According to GGA-PBEsol, RbAgAlF6 (C2) has an E_form of -2.6 eV atom⁻¹.